First-principles data

crystal; symmetry; system; theory; remark; result
ferroelectric Pca2_1 Hf0.5Zr0.5O2(111) film sandwiched between Ru(0001) electrodes under short-circuit conditions; -; N = 6 cation planes, ordered solid solution, hcp Ru coherently strained to the film, abrupt single-domain slab, P measured from cubic Fm-3m fluorite, one monolayer of Pt in place of the top electrode's first plane, polarized away from the top interface; RPBE on r²SCAN+rVV10 geometries; not checked against measurements; electric field in the film perpendicular to the interfaces (positive in the polarisation direction) -1.7 MV/cm
amorphous 1:3:2 indium-gallium-zinc oxide; -; "Ga atom (with a share of the trapped electrons; neighbours O at 1.89, 1.89 and 1.94 Å; nearest metal Ga at 2.39 Å; 2.52 Å from the defect) at an O vacancy (charge 0; the missing O was bonded to 3 Ga; nearest metals Ga at 1.6 Å, Ga at 2.5 Å, Zn at 2.6 Å, Ga at 2.6 Å and Ga at 3.3 Å)"; r2SCAN; "such values missed their lab check; a learned potential made the glass"; "NQCC C_Q for Ga-71 -24.0 MHz; asymmetry parameter η of the electric field gradient tensor 0.40"
adsorbate-free Cu(100) surface; -; ordered monolayer of the phosphonic acid C6H2F5O3P (R-PO(OH)2 → RPO3H* + ½ H2, R = pentafluorophenyl), 1-molecule cell, 2.63 molecules/nm²; optB88-vdW on rev-vdW-DF2 geometries; "this kind of calculation missed its lab check; such changes were mostly too negative; noisy by about 0.05 eV"; work function shift relative to the uncoated surface -0.12 eV
amorphous Ga-Zn-O with Ga:Zn = 1:2; -; "H on metal at an O vacancy holding one H (charge -1; with two electrons trapped on metals)"; HSE06 on r²SCAN geometries; "such values missed their lab check, which had only other elements; a learned potential made the glass; some sites may ionize in a larger cell; some sites include a lasting rearrangement of the glass; most sites are probably less stable than at charge +1"; "site-averaged ²H quadrupolar coupling magnitude abs(C_Q) over 3 sites bonded to 1 Zn 0.071 MHz; site-averaged ²H quadrupolar coupling magnitude abs(C_Q) over 9 sites bonded to 2 Zn 0.058 MHz"
(0001)-oriented α-Al2O3 with a hydroxylated surface (15.3 bridging OH sites/nm²); -; ordered monolayer of the aminosilane C15H35NOSi (O-H* + R-SiMe2(NMe2) → O-SiMe2R* + HNMe2, R = 11-hydroxyundecyl), 2-molecule cell, 2.56 molecules/nm²; r²SCAN+rVV10 on rev-vdW-DF2 geometries; not checked against measurements; per-molecule reaction energy ΔEr (from the uncoated surface and gaseous reactant, ΔEr < 0 favorable) -1.16 eV
rearranged form of amorphous Si3N4 with F and NH; -; one impact of a neutral 15 eV Ar atom, incident along the normal, aimed at a point 0.1 Å from the highest Si atom, on a line that passes 0.69 Å from F 0.6 Å above the top and 0.10 Å from Si 0.8 Å below the top, slab at 0 K, at the moment of the greatest force on the projectile; RPBE on r²SCAN geometries; "not checked against measurements; one trajectory, not a mean; a learned potential made the glass"; potential energy U, with U = 0 for the slab at rest and the projectile infinitely far away 5.33 eV
amorphous Ga-Zn-O with Ga:Zn = 2:1; -; "Zn atom (neighbours O at 1.96, 1.98, 1.98, 2.02 and 2.36 Å; nearest metal Ga at 3.07 Å; 2.06 Å from the defect) at an O vacancy with one H 3.6 Å away (charge 0; as H on metal; the missing O was bonded to 2 Ga and 1 Zn; the metals nearest to the vacant site are Ga at 1.6 Å, Ga at 1.8 Å, Zn at 2.1 Å, Ga at 3.2 Å and Ga at 3.3 Å)"; r2SCAN; "not checked against measurements; a learned potential made the glass; the isotropic part lacks core polarization; this form is never the stable one in HSE06"; "zinc-67 isotropic hyperfine constant -5.1 MHz; smallest-magnitude principal component of the zinc-67 hyperfine interaction -4.7 MHz; principal ⁶⁷Zn hyperfine coupling constant of intermediate magnitude -5.2 MHz; largest-magnitude principal value of the ⁶⁷Zn hyperfine tensor -5.4 MHz"
amorphous 2:3:1 indium-gallium-zinc oxide; -; "In atom (with a share of the trapped electrons; neighbours O at 2.11, 2.17 and 2.20 Å; nearest metal In at 2.98 Å; 2.42 Å from the defect) at interstitial H (charge -1; as a hydroxyl; nearest metals Zn at 2.2 Å, In at 2.4 Å, In at 2.6 Å, In at 2.8 Å and Ga at 3.3 Å)"; r2SCAN; "not checked against measurements; a learned potential made the glass; metals trap two of the electrons, and in HSE06 such forms are almost never as stable as charge +1; without the cell's charged background, about 0.2 eV higher per unit of positive charge; with the core hole its sign may differ"; "initial-state indium 1s core-electron binding energy minus its mean value in the film without defects 0.34 eV; initial-state indium 1s core-electron binding energy minus that of the same atom without the defect 0.38 eV"
the reaction NiCp(NO)* → Ni(Cp)* + NO* on Ni-terminated δ-Ni2Si(100) (axes b < a < c); -; -; RPBE//rev-vdW-DF2; an adsorbate's ring lies on the surface, and has nearly left its metal; activation energy (Ea) relative to the adsorbed reactant state 0.44 eV
a-Ga2O3; -; "O atom (bonded to 3 Ga; 3.66 Å from the defect) at an O vacancy holding one H (charge -1; as H on metal; the missing O was bonded to 3 Ga; nearest metals Ga at 1.9 Å, Ga at 1.9 Å, Ga at 2.0 Å, Ga at 2.6 Å and Ga at 3.2 Å)"; LAK on r²SCAN geometries; "such values missed their lab check; a learned potential made the glass; metals trap two of the electrons"; ¹⁷O NMR quadrupolar coupling parameter C_Q 5.83 MHz
an antiparallel bilayer of Bi2Te3 in AbCaB BaCbA stacking; -; sites lettered from the bottom, anions in capitals; optB86b-vdW; "not checked against measurements; sensitive to the choice of valence shells"; "energy relative to AbCaB CbAcB stacking 154.88 meV per unit cell; perpendicular distance between facing atomic planes of neighbouring layers 3.882 Å"
first transition state (TS1) along the pathway by which HF breaks the Sc–N bond of ScF2(H2O)-NHSc(OH)2(H2O) (a cluster representing ScN) in water; -; "3 further explicit waters, etchant at 1 mol/L, a path on which the metal first binds the new group; at this point: Sc-F forms"; B3LYP-D4/C-PCM; -; "length of the Sc–N bond to the leaving group 2.191 Å; absolute value of the imaginary frequency 120 cm-1; internuclear distance of the nascent Sc–F bond 2.784 Å; angle of the bond being formed to the leaving-group bond 77 deg"
α-cristobalite SiO2(101) surface with 4.9 single silanol groups per nm²; -; band of the Hf-O stretch of OH bonded to Hf (one mode per cell) at the reacting site after the step O-Hf(C5H5)(NMe2)(OH)* + H2O → O-Hf(C5H5)(OH)2* + HNMe2 (earlier: HfCp(NMe2)3 binds at O-H and loses NMe2 as HNMe2, then H2O replaces the grafted group's NMe2 with OH, releasing HNMe2), cell covering 1.6 square nanometres; PBEsol; "such values missed their lab check in r2SCAN+rVV10; the product may have lower forms; less sure, as it couples to atoms that were held"; harmonic frequency ω 585 cm-1
gas-phase abstraction Ru(cod)(CO)3 + OH → Ru(cyclo[CH2CH2CHCHCH2CHCHCH])(CO)3 + H2O; -; cod: 1,5-cyclooctadiene; transition-state theory with Eckart tunneling on ωB97M-V//ωB97X-D3(BJ); "not checked against measurements; overstated, as the saddle lies below the reactants"; "log₁₀ of the second-order rate constant (cm³ molecule⁻¹ s⁻¹) in the infinite-pressure limit at 100 °C -10.4; log₁₀ of the second-order rate constant (cm³ molecule⁻¹ s⁻¹) in the infinite-pressure limit at 200 °C -10.9; log₁₀ of the second-order rate constant (cm³ molecule⁻¹ s⁻¹) in the infinite-pressure limit at 300 °C -11.2; log₁₀ of the second-order rate constant (cm³ molecule⁻¹ s⁻¹) in the infinite-pressure limit at 400 °C -11.4"
an O vacancy holding one H in amorphous In-Sn oxide (In:Sn = 5:1); -; Fermi level at the conduction band minimum, against ½O2 and ½H2; HSE06 (relaxed in HSE06); "a learned potential made the glass; not checked against measurements; some of its traps are shallow in r2SCAN, and may ionise in a larger cell; at some sites another trap is over 1 eV lower"; formation energy standard deviation among defect sites, charge -1 0.77 eV
4H-silicon carbide; -; magnesium–silicon defect pair (Mg_Si–Si_C), 4H polytype, charge +1, spin 1/2, on the hexagonal site of Si and the quasi-cubic site of C, about Cs symmetry, nucleus: Si with 3 Si at 2.30 to 2.47 Å, 2 C at 2.31 to 2.33 Å and 1 Mg at 2.46 Å, part of the defect and with the most spin; PBEsol on HSE06 geometries; "this charge is never the stable one; the isotropic part lacks core polarization"; "isotropic hyperfine constant a(²⁹Si) 13.2 MHz; ²⁹Si anisotropic HFCC A_aniso (A∥ = A_iso + 2A_aniso) -19.5 MHz"
hexagonal La2O3; P-3m1; Al on La's site next to Hf on La's site, in its lowest form at each charge; r2SCAN; not checked against measurements; "V_rel (q = -1, EF = VBM) -7.8 Å^3; ΔV_rel (q = -1, EF = EC) -8.1 Å^3; change in formation energy per unit tensile biaxial strain in the (001) plane for charge state -1 with the Fermi level at the valence band maximum 189 meV/%; rate of change of the formation energy with uniaxial-stress tensile strain along [100], q = -1, Fermi energy at the valence band edge, lowest value over orientations -32 meV/%; maximum strain derivative of the defect formation energy over orientations, uniaxial tension along [100], charge state -1, Fermi level at the VBM 70 meV/%"
amorphous Ga-Zn-O with Ga:Zn = 1:5; -; "H atom (neighbours Ga at 1.61 Å (which has 3 O), Zn at 1.76 Å (3 O); nearest O at 2.78 and 2.82 Å) at an O vacancy holding one H (charge +1; as H on metal; the missing O was bonded to 1 Ga and 3 Zn; nearest metals Ga at 1.8 Å, Zn at 2.1 Å, Zn at 2.6 Å, Zn at 2.8 Å and Ga at 3.2 Å)"; r2SCAN; "such values missed their lab check, which had only other elements; a learned potential made the glass"; "nuclear quadrupole coupling constant C_Q of ²H 0.075 MHz; asymmetry parameter η of the electric field gradient tensor 0.26"
yttrium-doped HfO2 in the polar Pca2_1 phase, Y on 6.25% of cation sites with compensating V_O on 1.56% of O sites; -; (111) layer, -2% biaxial strain, one quasi-random Hf30Y2O63 structure, lowest polarization-inversion path found with no constraint on the path, 32 formula units; HSE06 on r²SCAN+rVV10 geometries; not checked against measurements; ferroelectric switching energy barrier 35.7 meV per formula unit
amorphous 5:1:6 indium-gallium-zinc oxide; -; Zn atom (bonded to 4 O at 1.91 to 2.03 Å), pristine, quenched model 6; r²SCAN with semicore states; "such values missed their lab check; a learned potential made the glass"; ⁶⁷Zn quadrupolar coupling constant C_Q 31.8 MHz
cubic diamond (carbon); -; carbon–carbon defect pair (C_i–C_i), charge 0, C1 symmetry, atom: the defect's C with the shorter distance to its nearest C, with 3 C as neighbours; r2SCAN; the defect has a further local mode, which wasn't calculated; "single-atom spring constant k_max along the stiffest direction with all other atoms clamped 109.8 eV/Å²; self-force constant along the middle principal axis with the rest of the lattice frozen 94.4 eV/Å²; on-site force constant along the softest direction (all other atoms fixed) 22.2 eV/Å²"
the reaction WOCl4* + H* → WOCl3* + HCl* on Si-terminated tetragonal WSi2(112) precovered with 7.2 H per nm²; -; 1.24 nm² cell; harmonic transition-state theory on r²SCAN+rVV10//rev-vdW-DF2; "the same calculation in rev-vdW-DF2 missed its lab check on clean surfaces' barriers; the layer rearranges into a higher form than its reference, and a lower one may exist; the barrier may be too high, as the path starts above the reactants' lowest state; the barrier may be too low, as DFT didn't follow the whole path; DFT didn't follow the whole path; may be too fast, as any rise to the separated fragments isn't counted; further bonds break past the saddle"; "log10 k_fwd (s⁻¹ per site, unit coverages) at 200 °C -9.2; log10 k_fwd (s⁻¹ per site, unit coverages) at 300 °C -5.3; log10 k_fwd (s⁻¹ per site, unit coverages) at 400 °C -2.5"
gaseous BH2N(C(CH3)(NCH3))(CH3); -; 10 Pa in 100 Pa of N2; unimolecular rate theory on CCSD(T)//PBE0-D3(BJ); "the same calculation in ωB97M-V missed its lab check on main-group rates; faster routes may be missing"; "upper bound on the total one-step unimolecular decomposition rate constant, as log10(k/s⁻¹), at 100 °C -17.0; upper bound on the total one-step unimolecular decomposition rate constant, as log10(k/s⁻¹), at 200 °C -9.5; upper bound on the total one-step unimolecular decomposition rate constant, as log10(k/s⁻¹), at 300 °C -4.6; upper bound on the total one-step unimolecular decomposition rate constant, as log10(k/s⁻¹), at 400 °C -1.1"
amorphous In-Zn-O with In:Zn = 1:2; -; In atom (bonded to 5 O at 2.08 to 2.20 Å), pristine, quenched model 3; LAK on r²SCAN geometries; "such values missed their lab check, which had only other elements; a learned potential made the glass"; ¹¹⁵In NMR quadrupolar coupling parameter C_Q -186 MHz
protolytic elimination of CH4 from SiHCl(CH3)2 + H2 to form SiH2ClCH3 in the gas phase; -; -; CCSD(T)//ωB97X-D3(BJ); -; molar reaction enthalpy ΔrH at T = 298 K -6.1 kJ mol⁻¹
amorphous InGaZnO4 with a low mass density of 4.75 g cm⁻³; -; "O atom (bonded to 2 In, 1 Ga and 1 Zn; 3.53 Å from the defect) at two interstitial H from a split H2 (charge 0; as one H on metal and a hydroxyl; the metals nearest to either H are Zn at 1.9 Å, In at 1.9 Å, Ga at 2.4 Å, In at 2.5 Å and Zn at 3.2 Å)"; r2SCAN; "not checked against measurements; a learned potential made the glass; with the core hole its sign may differ"; "initial-state oxygen 1s core-electron binding energy minus its mean value in the film without defects 0.46 eV; initial-state oxygen 1s core-electron binding energy minus that of the same atom without the defect 0.14 eV"
wurtzite beryllium oxide; P63mc; vacancy on the beryllium sublattice (V_Be), spin-polarized, total moment 2 μB at charge state 0 and 1 μB at charge state -1; HSE06; such energies were too low in their lab check; "vertical optical emission energy, conduction band to defect, charge 0 before capture 6.82 eV; vertical excitation energy from the defect level to the CBM, initial charge state -1 8.70 eV; vertical emission energy for radiative capture of a hole by the defect in charge state -1 0.86 eV; optical ionization energy (vertical) for hole detrapping from charge 0 2.74 eV"
reaction Al(EtCp)(CH3)2* → Al(EtCp)(CH3)* + CH3* on Al-terminated RuAl(100); -; -; r²SCAN+rVV10//rev-vdW-DF2; "the same calculation in rev-vdW-DF2 missed its lab check; an adsorbate's ring lies on the surface, and has nearly left its metal"; activation energy (Ea) relative to the adsorbed reactant state 0.95 eV
monolayer PtS2 on a polar monolayer of α-In2Se3-type Al2Te3; -; 2×2 on √3×√3 cells, rotated by 30°, the polar layer strained to fit, the polar layer's dipole towards PtS2, which lies on its fourfold side; rev-vdW-DF2 with spin-orbit coupling; "not checked against measurements; rough, as the gap is nearly or fully closed"; E_CBM(PtS2) − E_vac(below the polar layer) -5.634 eV
cyclo[CCCH2CH2CCCHCH]_ad + O_ad → cyclo[CCCH2CHCCCHCH]_ad + OH_ad on the (100) surface of Ir; -; -; harmonic transition-state theory on RPBE//rev-vdW-DF2; -; "log10 k_fwd (s⁻¹ per site, unit coverages) at 200 °C 1.1; log10 k_fwd (s⁻¹ per site, unit coverages) at 300 °C 3.2; log10 k_fwd (s⁻¹ per site, unit coverages) at 400 °C 4.7; log10 of the backward rate constant in site⁻¹ s⁻¹ at 300 °C and unit coverages 3.0"
bare Ag(111); -; ordered monolayer of the amine C10H6F17N (R-NH2 → RNH2*, R = 1H,1H,2H,2H-perfluorodecyl), 3.47 molecules per nm², 1 per cell; r²SCAN+rVV10 on rev-vdW-DF2 geometries; "this kind of calculation missed its lab check; such changes were mostly too negative"; work function shift relative to the uncoated surface -1.18 eV
(OH + H)/Si0.5Ge0.5(100) (Si–OH and Ge–H on each dimer, alternate sides of the row); -; "C atom (in C4F6; bonded to F and 2 C, and to Ge of the surface) of reacted hexafluorobutadiene (inserted into a surface Ge-Si bond), surface concentration Γ = 0.82 nm⁻²"; r²SCAN ΔSCF on r²SCAN+rVV10 geometries; "not checked against measurements; one random arrangement of the alloy; other products may be lower"; "C 1s core-level shift (CLS) vs. C bonded to 2 C and F in gas-phase C4F6 -2.55 eV; initial-state part of the C 1s shift (relative to C bonded to 2 C and F in gaseous C4F6) -0.05 eV; final-state (screening) part of the C 1s shift (relative to C bonded to 2 C and F in gaseous C4F6) -2.50 eV"